Simulation summary

1. Ti₄C₂GeSn (P6̄m2): HSE06 DOS near EF (about ±0.2 eV) 0.310 states/eV per atom